With DFT-r2SCAN, we obtain for ScInGaN3 [No. 156] (at 3 GPa) a lowest optical phonon frequency at Γ (imaginary shown as negative) of 115.2 cm^-1, a κl,avg (300 K) of 7.650 W m⁻¹ K⁻¹, a basal-plane (⊥ c) lattice thermal conductivity at T = 300 K of 7.917 W m⁻¹ K⁻¹, a c-axis κ_lat at 300 K of 7.117 W m⁻¹ K⁻¹ and an isotropic average of the lattice thermal conductivity tensor at 300 K in the absence of isotopic disorder of 7.670 W m⁻¹ K⁻¹.
Calculations on ordered BaSe0.25Te0.75 [No. 65] (on the lattice of Pb4SeTe3) with DFT-PBEsol yield an average nearest-neighbor distance of 3.144 Å and a ⟨dNN⟩ (Ba site, 6-fold coordination) of 3.181 Å.
With AM05, we obtain for Cu2CdSiSTe2Se [No. 8] (+1.2% shear strain between [100] and [010]) a theoretical electronic band gap of 0.36 eV.
With DFT-PBEsol, we obtain for GaAl5P5As [No. 8] (+1% biaxial strain in the (001) plane) a static dielectric constant of 11.2.
Calculations on Mg2ZrN2 [P-3m1] (-3% uniaxial strain along [0001]) with LDA (VWN) yield a DOS near EF (about ±0.2 eV) of 0.244 states/eV per atom.
With DFT (LDA), we obtain for RuCu2Al [F-43m] a DOS near EF (about ±0.2 eV) of 0.357 states/eV per atom and an average Fermi velocity of 5.201 10⁵ m/s.
With optB88-vdW, we obtain for Cs2Rb3KAt6 [Cm] a formation energy per atom of -1.63 eV per atom.
Calculations on CrB-type YGe (+3.6% shear strain between [010] and [100]) with DFT-PBEsol yield a DOS near EF (about ±0.2 eV) of 0.498 states/eV per atom, an average Fermi velocity of 4.589 10⁵ m/s, a ΔE vs. the undeformed cell of 4.827 meV atom⁻¹ and a shearing stress of 1.938 GPa.
With DFT-r2SCAN, we obtain for BaLa2Ga3 [No. 123] (on the lattice of CaLa2Ga3) a DOS near EF (about ±0.2 eV) of 0.678 states/eV per atom.
Calculations on GaBP2 [No. 156] (+2.4% biaxial strain in the (10-10) plane) with DFT-PBEsol yield a ΔE vs. the undeformed cell of 14.54 meV atom⁻¹ and an average in-plane stress (tensile positive) of 6.158 GPa.
With DFT-PBEsol, we obtain for TiTaW2Mo4 [No. 123] a formation energy per atom of -0.14 eV per atom.
With MS1, we obtain for CaZnAl [No. 216] a formation energy per atom of -0.05 eV per atom.